Calculated properties

A Zn atom (bonded to 4 O; to 5 O without the defect; 2.50 Å from the defect) at an O vacancy (charge +2; the missing O was bonded to 2 Ga and 1 Zn; nearest metals Zn at 1.9 Å, Ga at 2.2 Å, Zn at 2.5 Å, Zn at 2.6 Å and Ga at 2.9 Å) in amorphous In-Ga-Zn oxide (In:Ga:Zn = 1:1:2) was studied in r2SCAN (remark: not checked against measurements; a learned potential made the glass; includes a lasting rearrangement of the glass; without the cell's charged background, about 0.2 eV higher per unit of positive charge; with the core hole its sign may differ), where its initial-state ΔBE(Zn 1s) vs. the Zn mean in the defect-free film equals 0.18 eV and its Zn 1s binding energy shift without final-state effects, relative to the same atom in the absence of the defect equals 0.41 eV.

Within r2SCAN, a Zn atom (bonded to 5 O; to 4 O without the defect; 3.61 Å from the defect) at an O vacancy (charge 0; the missing O was bonded to 2 In and 1 Ga; nearest metals Ga at 1.1 Å, In at 2.0 Å, In at 3.0 Å, Zn at 3.2 Å and In at 3.6 Å) in amorphous InGaZnO4 (cooled at 270 K/ps) (remark: not checked against measurements; a learned potential made the glass; includes a lasting rearrangement of the glass; with the core hole its sign may differ) is found to have an initial-state ΔBE(Zn 1s) vs. the Zn mean in the defect-free film of 0.04 eV and a Zn 1s binding energy shift without final-state effects, relative to the same atom in the absence of the defect of -0.30 eV.

Within r2SCAN, a Zn atom (bonded to 4 O; 2.62 Å from the defect) at interstitial H (charge -1; as H on metal; nearest metals In at 2.0 Å, In at 2.1 Å, Zn at 2.4 Å, Zn at 2.6 Å and Zn at 2.7 Å) in non-crystalline In-Zn oxide of metal composition In:Zn = 1:3 (remark: not checked against measurements; a learned potential made the glass; usually not the lowest form at this charge; without the cell's charged background, about 0.2 eV higher per unit of positive charge; with the core hole its sign may differ) is found to have an initial-state ΔBE(Zn 1s) vs. the Zn mean in the defect-free film of 0.01 eV and a Zn 1s binding energy shift without final-state effects, relative to the same atom in the absence of the defect of -0.08 eV.